crystal, system, theory, remark, isotropic ²⁷Al HFCC [MHz], ²⁷Al anisotropic hyperfine constant b (A∥ = a + 2b) [MHz]
monoclinic hafnium(IV) oxide, "Al replacing Hf paired with Lu replacing Hf, charge -1, spin 1/2, about C1 symmetry, nucleus: Al with 6 O at 1.85 to 2.16 Å, part of the defect, 1.89 Å from the atom with the most spin", DD-PBE0 on HSE06 geometries, this charge is never the stable one; the isotropic part lacks core polarization, -13.2, 0.84
AlN (aluminium nitride), "Si replacing Al paired with Ti replacing Al, charge +1, spin 1/2, about C1 symmetry, nucleus: Al with 4 N at 1.88 to 1.89 Å, 3.14 Å from the atom with the most spin", r²SCAN on HSE06 geometries, the isotropic part lacks core polarization, 10.8, 0.86
sapphire (aluminum(III) oxide), "Co interstitial defect, charge +2, spin 3/2, about Ci symmetry, nucleus: Al with 6 O at 1.81 to 2.08 Å, 2.84 Å from the atom with the most spin, mean of 2 alike", PBEsol on HSE06 geometries, the isotropic part lacks core polarization, 1.45, 0.85